DFT results

We ran PBEsol, with HSE06's band energies on InAlO3 in P63/mmc and found that its μ(m*_DOS/m_0)^(3/2) for holes is 140 cm²/(V s) and its ab-plane hole mobility μ_h for tetragonal, trigonal or hexagonal symmetry is 7 cm²/(V s).